DFT results

monoclinic ordered GeSe1.5S0.5 (Cm, monoclinic) by r2SCAN+D3(BJ) (remark: doubtful: it includes the strain energy of another functional's geometry) => energy relative to the composition-weighted average of GeSe2 and GeS2 in their Ibam forms 2.319 meV per atom